{"compound": "the fcc Ir(111) / 2 atomic planes of rock-salt TiN(001) / fcc Ir(111) junction", "system": "listed from the bottom up, matched at 16:11:16 surface cells, strained by up to 2.4%, each crystal's close-packed rows turned from the last one's by 4° then 4°, the two leads twinned", "method": "PBEsol", "remark": "the same calculation in r2SCAN missed its lab check; an idealized interface", "work of adhesion (between the lower Ir and the TiN) [J/m²]": 2.03}
{"compound": "cluster of 3 Pt atoms on Rh(111)", "system": "most stable structure located, not reacted with the substrate", "method": "RPBE", "remark": "the same calculation in r2SCAN+rVV10 missed its lab check", "binding energy per atom against isolated adatoms (positive if bound) [eV]": 0.34, "energy to detach one atom as an isolated adatom [eV]": 0.74, "energy per atom relative to the bulk metal [eV]": 0.43, "binding energy per atom against free atoms (positive if bound) [eV]": 4.39}
{"compound": "CH3C(O)OOH + SiF(OH)(GeH3)2 → CH3COOH + SiF(OH)(GeH3)(OGeH3) (in water)", "system": "1 M in pure H2O, no dissociation, no explicit solvent waters", "method": "ωB97M-V/SMD//B3LYP-D4", "remark": "checked against only a few measurements", "Gibbs energy of reaction at 25 °C [kJ/mol]": -478.2, "electronic energy of reaction [kJ/mol]": -483.0}
{"compound": "the fourth intermediate in the aqueous cleavage of the Si-O bond of SiF3-OSi(OH)3 (a cluster model of SiO2) by acid hydrolysis with H3O⁺", "system": "2 further explicit waters, etchant at 1 mol/L, associative path; at this point: adduct", "method": "ωB97M-V/SMD//B3LYP-D4", "Si-O Wiberg bond order (bond to the leaving group)": 0.27, "intrinsic atomic orbital charge on the central Si [e]": 2.00, "intrinsic atomic orbital charge on the leaving O [e]": -0.83}
{"compound": "cleavage of the Si–Si bond in the Si cluster model SiH(SiH3)F-SiH3 by aqueous NH2O⁻", "system": "3 additional explicit waters, etchant concentration 1 mol/L, associative mechanism, alternative to the lowest-energy path located", "method": "ωB97M-V/C-PCM//B3LYP-D4", "remark": "this method missed its lab check; rough, as a constrained structure stands in for a saddle", "Gibbs energy barrier at 25 °C (largest rise from the reactants or any minimum reached first) [kJ/mol]": 56.5}
{"compound": "near-interface Si vacancy in Al2O3/Si(001)", "system": "3.0 Å into the Si from interface 2, the lower (001) face of Si against Al2O3, at a site bonded to 4 Si", "method": "HISS", "remark": "one site in one model; one charge is only metastable; a nearby site is lower; a lower state of another sort isn't counted; the same calculation in HSE06 missed its lab check", "transition level above valence band of Si (+2/+1) [eV]": -0.15}
{"compound": "orthorhombic (Pca2_1) Hf0.5Zr0.5O2(001) ferroelectric capacitor with W(110) electrodes at zero bias", "system": "8 cation planes thick, ordered alloy, bcc W strained to fit the film, abrupt single-domain model, polarization counted from cubic fluorite, with Hf in place of all the outermost cations at its top interface, polarized toward the top interface", "method": "r2SCAN+rVV10", "remark": "not checked against measurements", "out-of-plane polarization in the film's middle as a share of the bulk's [%]": 107}
{"compound": "amorphous phase of In-Ga-Zn-O with 2:1:3 cation stoichiometry", "system": "Zn atom (bonded to 3 O; 3.69 Å from the defect) at an O vacancy (charge 0; the missing O was bonded to 3 In and 1 Zn; nearest metals In at 2.2 Å, In at 2.3 Å, Zn at 2.4 Å, Zn at 3.2 Å and Zn at 3.2 Å)", "method": "HSE06 on r2SCAN geometries", "remark": "such values missed their lab check; a learned potential made the glass; it may ionize in a larger cell; includes a lasting rearrangement of the glass", "quadrupole coupling C_Q of ⁶⁷Zn [MHz]": -19.7}
{"compound": "clean In0.5Ga0.5As(110) surface after uptake of 5.5 Cl atoms/nm²", "system": "1.46 nm^2 surface supercell", "method": "rev-vdW-DF2//r2SCAN+rVV10", "remark": "a rebuilt layer, which a real surface needn't reach; r2SCAN+rVV10 missed its lab check on level shifts; the alloy is an ordered stand-in", "shift of the vacuum level from the unmodified surface (against the potential deep in the slab) [eV]": 1.59}
{"compound": "SnS-type monolayer Sn2SeTe with Sn and Se in the upper half and Sn and Te in the lower half", "system": "structure relaxed starting from a polar configuration", "method": "r2SCAN", "remark": "not checked against measurements", "valence band maximum relative to the vacuum above [eV]": -4.398, "conduction band minimum relative to the vacuum above [eV]": -3.268}
{"compound": "one additional N atom incorporated in an amorphous Ru70Ta30 matrix", "system": "mean of per-cell values, not corrected for tunneling", "method": "RPBE + harmonic transition-state theory on rescaled r2SCAN geometries and vibrations", "remark": "not checked against measurements; the glass itself settled at a site, which makes this unsure; a most stable site has a host atom moved to another place, and a lower one may have been missed; for H in metallic glasses such barriers are mostly above the measured ones; a learned potential made the glass; may be off by several orders of magnitude", "log10 of the diffusivity in m²/s (25 °C)": -33.0, "log10 of the diffusivity in m²/s (100 °C)": -27.7, "log10 of the diffusivity in m²/s (400 °C)": -18.3}
{"compound": "m-zirconia", "system": "Au-for-Zr substitution (Au_Zr), charge -2, spin 1/2, about C1 symmetry, nucleus: O with 2 Zr at 1.98 to 2.12 Å and 1 Au at 2.06 Å, 2.06 Å from the atom with the most spin", "method": "HSE06", "net p spin on the atom (in its PAW sphere) [electrons]": 0.073}